Simulation summary

Q: What does r2SCAN-D4//PBE0-D3(BJ) give for the gas-phase reaction MoCl2(NH2)3 → MoCl2(NH2)2 + NH2 (remark: not checked against measurements)?
A: The bond dissociation enthalpy, ΔH_298 is 269.8 kJ mol⁻¹.

Task: estimate the LC-ωPBE-D3(BJ)/SMD//B3LYP-D4 result for the aqueous-phase hydrolysis of the Ge-Si linkage by water in the GeH3-SiH3 cluster representing SiGe (3 further explicit waters, in pure water, direct path with no adduct) (remark: this method missed its lab check).
Answer: G_rel of the reactant complex (RC) at 25 °C, with the infinitely separated reactants set to zero 21.0 kJ mol⁻¹, Gibbs free energy of the first transition state (Ge-O bond formation and Ge-Si bond cleavage) relative to the separated reactants at 25 °C 207.3 kJ mol⁻¹, Gibbs free energy of the intermediate (bond cleaved, new group on the central atom) relative to the separated reactants at 25 °C 188.3 kJ mol⁻¹ and relative free energy of the product complex (PC) at 25 °C, with the sum of the isolated reactants set to zero 20.6 kJ mol⁻¹

Task: estimate the r2SCAN result for an O atom (bonded to 1 In and 2 Ga; 3.91 Å from the defect) at interstitial H (charge -1; as a hydroxyl; nearest metals Ga at 2.4 Å, Zn at 2.6 Å, In at 2.8 Å, In at 2.9 Å and Ga at 3.2 Å) in amorphous InGaZnO_x (In/Ga/Zn molar ratio 1/4/1) (remark: such values missed their lab check; a learned potential made the glass; metals trap two of the electrons, and in HSE06 such forms are almost never as stable as charge +1; the sign means little, as η is near 1).
Answer: ¹⁷O QCC (C_Q) 3.73 MHz and asymmetry ηQ of the quadrupole coupling tensor 0.94

Q: What does rev-vdW-DF2 give for the band of the bend of SiH bonded to Ge and two Si (2 modes per cell) at the reacting site after the step SiH3CH3(g) → SiH2CH3* + H* (at the two atoms of one dimer (bare Si and bare Ge)) on pristine Si(001)(2×1) (2.4 nm² cell) (remark: not checked against measurements; the product may have lower forms)?
A: The IIR per cell (E ⊥ surface) is 0.3 km/mol.

Q: What does PBEsol ΔSCF on r2SCAN geometries give for the H_{i}-Y_{Ti} complex in anatase titania (charge 0, atom: O with 1 H at 0.97 Å, 2 Ti at 2.15 to 2.16 Å and 1 Y at 2.29 Å, 1.0 Å from the defect) (remark: such values missed their lab check)?
A: The O 1s binding energy shift with respect to the pristine bulk is 1.34 eV.

Task: estimate the LAK result for the N_O substitution in the Ru(0001)/amorphous SiO2/Ru(0001) sandwich containing 1.1 extra O per nm² (1.2 Å from the electrode's outer plane at interface 1, at a site bonded to 1 Ru + 1 Si, 10.5×10¹³ per cm²) (remark: one site in one model; the defect moves or rebonds away from this site; not checked against measurements).
Answer: E_f at the electrode's EF (N2 and O2 molecule references) 2.17 eV

Task: estimate the DD-r2SCAN result for Tc on Ga's site in InGaZnO4 [P2/m] (with its cations ordered, in its lowest form at each charge) (remark: the supercell may bias an open shell's anisotropy; not checked against measurements).
Answer: dE_f/dε_∥ ((001) biaxial strain, tension positive, charge state +1, EF = E_VBM) 8 meV/% and formation energy change per unit tensile strain under [100] uniaxial stress, q = +1, EF at the valence band maximum 39 meV/%

Task: estimate the ωB97M-V//ωB97X-D3(BJ) result for the gas-phase dissociative ionization e⁻ + EtCOOH → CH3CH2CO + OH⁺ + 2 e⁻ (parent molecule: propionic acid).
Answer: 0 K thermochemical threshold energy 17.64 eV